Simulation summary

crystal & symmetry & case & method & E$_{vac}$ − E$_{F}$ [eV] \\
\hline
hexagonal ScNiSn & No. 189 & (10$\bar{1}$0)-oriented surface, film thickness 18.5 Å & HSE & 3.7 \\
Hf$_{2}$Co$_{2}$Zn & - & slab cut parallel to the (010) plane, thickness ≈ 10 Å, indices referred to the ordered cell & HSE & 3.8 \\